At the BLYP level, CoFe2Sn3 (Cmmm, no. 65) shows a density of states within about 0.4 eV of the Fermi level of 0.865 states/eV per atom, a spin polarisation near the Fermi level of -42.47 % and a largest spin moment on one atom of 1.396 μB.

At the r²SCAN+rVV10 level, a neutral nickel-on-tungsten antisite defect in MoNiRuW (Pmmm, no. 47) (32-atom supercell) shows a density of states within about 0.4 eV of the Fermi level of 0.669 states/eV per atom.

According to GGA-PBEsol, tellurium on the selenium site (next to 4 Rh) in AgRh5Se8 (F-43m, no. 216) (12.5% Te doping) has a density of states within about 0.4 eV of the Fermi level of 0.517 states/eV per atom.

According to r²SCAN+D3(BJ)-ATM, phosphorus on the sulfur site (site 3 of 5) in Hf4NbS10 (C2/m, no. 12) (1 out of 30) (remark: doubtful: the cells may differ in a second way, such as a distortion that only some of them made, so their differences needn't come from the stated change) has a density of states within about 0.4 eV of the Fermi level of 0.125 states/eV per atom.

At the HSE12s level, Bi2Nb4Si (I4/mcm, no. 140) shows a density of states within about 0.4 eV of the Fermi level of 0.474 states/eV per atom.

According to r²SCAN, a neutral germanium-on-nickel antisite defect (next to 4 Ge and 8 Ni) in FeGeNi6 (P4/mmm, no. 123) (32-atom supercell) has a density of states within about 0.4 eV of the Fermi level of 0.598 states/eV per atom, a spin polarisation near the Fermi level of -43.26 %, a net spin moment of the cell of 23.56 μB and a largest spin moment on one atom of 3.276 μB.

At the r²SCAN+rVV10 level, a neutral O vacancy (next to 1 Al and 1 Ti) in Sr3Ti2AlO9 (P-3m1) (45-atom cell) shows a density of states within about 0.4 eV of the Fermi level of 0.259 states/eV per atom.

According to HSE, ScHfN2 (P63/mmc) has a density of states within about 0.4 eV of the Fermi level of 0.225 states/eV per atom.

At the r²SCAN level, lead on the indium site in AuInMg2 (P4/mmm, no. 123) (1 out of 8) shows a density of states within about 0.4 eV of the Fermi level of 0.334 states/eV per atom.

According to DFT-LDA, a neutral Co vacancy (next to 4 Co, 4 Ir and 4 Ru) in TaRu3IrCo3 (P-4m2) (32-atom cell) has a density of states within about 0.4 eV of the Fermi level of 1.192 states/eV per atom.

At the GGA-PBEsol level, the neutral tin vacancy (site 2 of 2) in CuGaO8Sn3 (Cm, no. 8) (26-atom supercell) shows a density of states within about 0.4 eV of the Fermi level of 0.380 states/eV per atom.

According to GGA-PBEsol, a substitutional nickel atom in rhodium (Rh) (Fm-3m, no. 225) (1 out of 27) has a density of states within about 0.4 eV of the Fermi level of 1.415 states/eV per atom.